Simulation summary

Formula & Symmetry & Theory & Result \\
\hline
Al$_{3}$CuMn$_{2}$ & P4/mmm & DFT (r2SCAN) & interband ε2 (0.5 eV) 61; interband ε2 (0.75 eV) 67; interband ε2 (1 eV) 39; interband ε2 (1.25 eV) 29; interband ε2 (1.5 eV) 27; interband ε2 (2 eV) 21 \\
Zn$_{2}$Au$_{2}$La$_{3}$Ge$_{4}$ & Immm & DFT (r2SCAN) & interband ε2 (0.5 eV) 31; interband ε2 (0.75 eV) 22; interband ε2 (1 eV) 20; interband ε2 (1.25 eV) 23; interband ε2 (1.5 eV) 24; interband ε2 (2 eV) 20 \\
Cu$_{2}$LaAsN & Cmcm & DFT (r2SCAN) & interband ε2 (3 eV) 9.1; interband ε2 (5 eV) 7.5 \\
Al$_{8}$Sr$_{3}$ & Immm & DFT (r2SCAN) & interband ε2 (3 eV) 15; interband ε2 (5 eV) 4.0 \\
SnBa$_{3}$Sb$_{2}$O$_{9}$ & P-3m1 & DFT (r2SCAN) & interband ε2 (0.5 eV) 16; interband ε2 (0.75 eV) 33; interband ε2 (1 eV) 9.4; interband ε2 (1.25 eV) 2.9; interband ε2 (1.5 eV) 1.2; interband ε2 (2 eV) 1.4 \\
LaCu2SnN & Cmcm & DFT (r2SCAN) & interband ε2 (3 eV) 15; interband ε2 (5 eV) 6.6 \\
InRh$_{3}$ & I4/mmm & DFT (r2SCAN) & interband ε2 (0.5 eV) 100; interband ε2 (0.75 eV) 77; interband ε2 (1 eV) 65; interband ε2 (1.25 eV) 55; interband ε2 (1.5 eV) 47; interband ε2 (2 eV) 34 \\
Ta$_{6}$S & P-1 & DFT (r2SCAN) & interband ε2 (0.5 eV) 79; interband ε2 (0.75 eV) 48; interband ε2 (1 eV) 38; interband ε2 (1.25 eV) 36; interband ε2 (1.5 eV) 33; interband ε2 (2 eV) 28 \\
HoLi$_{3}$Sb$_{2}$ & P-3m1 & DFT (r2SCAN) & interband ε2 (0.5 eV) 0.07; interband ε2 (0.75 eV) 0.01; interband ε2 (1 eV) 0.01; interband ε2 (1.25 eV) 3.3; interband ε2 (1.5 eV) 6.1; interband ε2 (2 eV) 16 \\
Ca2Rh3PdAs4 & P-4m2 & DFT (r2SCAN) & interband ε2 (0.5 eV) 66; interband ε2 (0.75 eV) 44; interband ε2 (1 eV) 25; interband ε2 (1.25 eV) 29; interband ε2 (1.5 eV) 18; interband ε2 (2 eV) 8.4 \\
Ti5InAl4 & P4/mmm & DFT (r2SCAN) & interband ε2 (0.5 eV) 62; interband ε2 (0.75 eV) 33; interband ε2 (1 eV) 22; interband ε2 (1.25 eV) 21; interband ε2 (1.5 eV) 19; interband ε2 (2 eV) 17 \\
Mn5B6 & Cmmm & DFT (r2SCAN) & interband ε2 (0.5 eV) 65; interband ε2 (0.75 eV) 44; interband ε2 (1 eV) 31; interband ε2 (1.25 eV) 28; interband ε2 (1.5 eV) 24; interband ε2 (2 eV) 19 \\